HSE06 gives rhombohedral Mo2TiTe6 [No. 148] (constrained to the Hf2TiTe6 lattice) a calculated band gap of 0.00 eV. HSE06 gives monoclinic K2ScSbTe3S [No. 6] a calculated band gap of 1.91 eV. HISS gives rhombohedral SrZnAsI [No. 166] a calculated band gap of 1.51 eV. HISS gives Pb3GeSe4 [P4/mmm] a calculated band gap of 0.64 eV.